Compound & Space group & Theory & Remark & Energy per atom referenced to the P2/m structure [meV per atom] \\
\hline
TiNbN2 & I41/amd & PBEsol & doubtful: it includes the strain energy of another functional's geometry & 5.02 \\
B2 TaW & - & r2SCAN & doubtful: it includes the strain energy of another functional's geometry & -48.34 \\
ordered Ga0.5Al0.5N & Pna21 & MACE-MPA-0 (machine-learned potential) & - & -382.4 \\
CoNi & R-3m & MEAM (force field) & - & -6.34 \\
Co3Ni & Pm-3m & EAM (force field) & - & 54.96 \\
Li4MnCo3O8 & R-3m & optB86b-vdW+U & doubtful: it includes the strain energy of another functional's geometry & 66.98 \\
BiSb (bismuth antimonide) & P63mc & PET-OMat-S (machine-learned potential) & - & 130.3 \\
RuRh & R-3m & SevenNet-0 (machine-learned potential) & - & 1.23 \\
LiAu & R-3m & PBE+D3 & doubtful: it includes the strain energy of another functional's geometry & 79.32 \\
perovskite yttrium orthoscandate & - & PBE & - & -88.50 \\
MnFe3 & P4/mmm & MEAM (force field) & - & 7.93 \\
CoCu & Pm-3m & LDA & doubtful: it includes the strain energy of another functional's geometry & 127.3 \\